DFT results

crystal & symmetry & case & theory & result \\
\hline
Y$_4$Si$_2$O$_7$S$_3$ & I4$_1$/amd, #141 & (001) facet & DFT-r2SCAN & adsorption energy of H2O by the try's functional -1.16 eV \\
GaVO$_4$ (gallium vanadate) & P3$_1$21, #152 & (01-12) facet, slab: large & DFT-r2SCAN & adsorption energy of H2O by the try's functional -1.40 eV; adsorption energy of NH3 by the try's functional -1.77 eV; adsorption energy of H2O less that of NH3 by the try's functional 0.37 eV \\
ScTi$_3$Sn$_7$SbO$_{16}$ & P2/m, #10 & (101) facet & DFT-r2SCAN & adsorption energy of H2O by the try's functional -0.46 eV \\